DFT results

alpha-Al$_{2}$O$_{3}$, hafnium substitutional on aluminum next to a germanium substitutional on aluminum, charge -1, spin 1/2, about C3 symmetry, nucleus: O with 4 Al at 1.86 to 1.98 Å, 3.02 Å from the atom with the most spin, mean of 3 alike by PBEsol on HSE06 geometries => isotropic ¹⁷O hyperfine coupling a -23.2 MHz, axial ¹⁷O hyperfine coupling b (A∥ = a + 2b) -2.39 MHz, quadrupole coupling eQVzz/h of ¹⁷O 2.11 MHz, net spin on the atom (in its Voronoi cell) 0.030 electrons
Hf1 O2 (space group Pca2$_{1}$, #29), lanthanum substitutional on hafnium, charge +2, spin 3/2, about C1 symmetry, nucleus: O with 3 Hf at 2.08 to 2.30 Å and 1 O at 2.26 Å, 2.79 Å from the atom with the most spin by PBEsol on HSE06 geometries (remark: a lower, rearranged state exists; the ground state is unsure; the defect's images may have set the spin's place; the electron may be partly the host's own) => isotropic ¹⁷O hyperfine coupling a -10.1 MHz, axial ¹⁷O hyperfine coupling b (A∥ = a + 2b) -21.5 MHz, quadrupole coupling eQVzz/h of ¹⁷O -6.22 MHz, net spin on the atom (in its Voronoi cell) 0.420 electrons
cubic Y$_{2}$O$_{3}$ (space group Ia$\bar{3}$, #206), silicon substitutional on yttrium next to a calcium substitutional on yttrium, charge -1, spin 1/2, on the Y site with 6 O at a mean 2.28 Å and the Y site with 6 O at a mean 2.28 Å, about C1 symmetry, nucleus: O with 4 Y at 2.23 to 2.30 Å, 4.25 Å from the atom with the most spin by HSE06 (remark: this charge is never the stable one) => isotropic ¹⁷O hyperfine coupling a -17.8 MHz, axial ¹⁷O hyperfine coupling b (A∥ = a + 2b) -3.66 MHz, quadrupole coupling eQVzz/h of ¹⁷O -1.02 MHz, field-gradient asymmetry η 0.39, net spin on the atom (in its Voronoi cell) 0.068 electrons, net s spin on the atom (in its PAW sphere) 0.002 electrons
monoclinic ZrO$_{2}$ (space group P2$_{1}$/c, #14), strontium substitutional on zirconium next to a silicon substitutional on zirconium, charge -1, spin 1/2, about C1 symmetry, nucleus: O with 3 Zr at 2.03 to 2.14 Å, 2.68 Å from the atom with the most spin by PBEsol on HSE06 geometries (remark: this charge is never the stable one) => isotropic ¹⁷O hyperfine coupling a -5.64 MHz, axial ¹⁷O hyperfine coupling b (A∥ = a + 2b) -7.79 MHz, quadrupole coupling eQVzz/h of ¹⁷O -0.47 MHz, net spin on the atom (in its Voronoi cell) 0.050 electrons
beta-Ga$_{2}$O$_{3}$ (space group C2/m, #12), zinc substitutional on gallium next to a sulfur substitutional on oxygen, charge 0, spin 1/2, on the Ga site with 4 O at a mean 1.84 Å and the O site with 3 Ga at a mean 1.91 Å, about Cs symmetry, nucleus: O with 3 Ga at 1.84 to 1.94 Å, 3.08 Å from the atom with the most spin, mean of 2 alike by HSE06 (remark: this charge is never the stable one) => isotropic ¹⁷O hyperfine coupling a -5.84 MHz, axial ¹⁷O hyperfine coupling b (A∥ = a + 2b) -3.32 MHz, quadrupole coupling eQVzz/h of ¹⁷O 6.88 MHz, field-gradient asymmetry η 0.05, net spin on the atom (in its Voronoi cell) 0.020 electrons, net s spin on the atom (in its PAW sphere) 0.001 electrons
rutile TiO$_{2}$, osmium substitutional on titanium, charge +3, spin 1/2, about D2h symmetry, nucleus: O with 3 Ti at 1.91 to 1.97 Å, 5.45 Å from the atom with the most spin, mean of 4 alike by PBEsol on HSE06 geometries => isotropic ¹⁷O hyperfine coupling a -2.76 MHz, axial ¹⁷O hyperfine coupling b (A∥ = a + 2b) -0.13 MHz, quadrupole coupling eQVzz/h of ¹⁷O 0.98 MHz, net spin on the atom (in its Voronoi cell) 0.001 electrons
ordered Hf$_{0.5}$Zr$_{0.5}$O$_{2}$ (space group Pc, #7), hydrogen at an interstitial site next to a scandium substitutional on hafnium, polar orthorhombic phase, Hf and Zr in alternate (001) planes, charge +1, spin 1/2, about C1 symmetry, nucleus: O with 1 Hf at 2.03 Å, 1 Sc at 2.11 Å and 1 Zr at 2.16 Å, 2.65 Å from the atom with the most spin by PBEsol on HSE06 geometries => isotropic ¹⁷O hyperfine coupling a -7.34 MHz, axial ¹⁷O hyperfine coupling b (A∥ = a + 2b) -17.4 MHz, net spin on the atom (in its Voronoi cell) 0.112 electrons
hafnon (HfSiO$_{4}$), cobalt substitutional on hafnium, charge +1, spin 3, about C1 symmetry, nucleus: O with 1 Si at 1.67 Å and 1 Hf at 2.15 Å, 2.86 Å from the atom with the most spin by HSE06 (remark: a lower, rearranged state exists; the ground state is unsure) => isotropic ¹⁷O hyperfine coupling a -8.05 MHz, axial ¹⁷O hyperfine coupling b (A∥ = a + 2b) -19.3 MHz, quadrupole coupling eQVzz/h of ¹⁷O -12.4 MHz, field-gradient asymmetry η 0.65, net spin on the atom (in its Voronoi cell) 0.734 electrons, net s spin on the atom (in its PAW sphere) 0.011 electrons
tetragonal SrTiO$_{3}$ (space group I4/mcm, #140), mercury substitutional on titanium, charge -1, spin 1/2, about C1 symmetry, nucleus: O with 1 Ti at 1.91 Å, 1 Hg at 2.09 Å and 4 Sr at 2.56 to 3.04 Å, 2.09 Å from the atom with the most spin, mean of 2 alike by HSE06 (remark: this charge is never the stable one; some of the distortion may be the host's own) => isotropic ¹⁷O hyperfine coupling a -54.4 MHz, axial ¹⁷O hyperfine coupling b (A∥ = a + 2b) -28.7 MHz, quadrupole coupling eQVzz/h of ¹⁷O -6.40 MHz, field-gradient asymmetry η 0.03, net spin on the atom (in its Voronoi cell) 0.170 electrons, net s spin on the atom (in its PAW sphere) 0.008 electrons